Simulation summary

rev-vdW-DF2 gives the reaction TaCp(CO)4* → Ta(CO)4* + (Cp)* on Al-terminated Al3Ta(110) a transition-state Ta–C bond length for the bond being broken of 2.61 angstrom, a magnitude of the imaginary frequency at the transition state in the rigid-slab approximation of 39 cm⁻¹, a net Bader charge of the adsorbate at the transition state of -2.52 e and a ΔZPE‡ (forward) of -0.09 eV.
rev-vdW-DF2 predicts that the reaction TaHCp2* → TaH(Cp)* + (Cp)* on Si-terminated TaSi2(10-12) (remark: the barrier may be far too high, as the path may not begin at the reactant's lowest pose) has a transition-state Ta–C bond length for the bond being broken of 2.98 angstrom, a magnitude of the imaginary frequency at the transition state in the rigid-slab approximation of 85 cm⁻¹, a net Bader charge of the adsorbate at the transition state of -0.63 e and a ΔZPE‡ (forward) of -0.08 eV.
rev-vdW-DF2 gives the reaction Ta(CH3)2* → Ta(CH3)* + CH3* on N-terminated ε-TaN(10-11) a transition-state Ta–C bond length for the bond being broken of 2.88 angstrom, a magnitude of the imaginary frequency at the transition state in the rigid-slab approximation of 21 cm⁻¹, a net Bader charge of the adsorbate at the transition state of 0.32 e and a ΔZPE‡ (forward) of -0.07 eV.